Simulation summary

melt-quenched amorphous Si0.47Te0.27Se0.26
functional: r2SCAN+rVV10
remark: a learned potential made the glass; its conductivities tend to be high
Cahill-Pohl lower limit to the thermal conductivity at 300 K: 0.36 W m-1 K-1
high-T Cahill-Watson-Pohl minimum thermal conductivity: 0.36 W m-1 K-1
longitudinal acoustic (LA) sound velocity vLA: 2.96 km/s
transverse elastic wave velocity: 1.70 km/s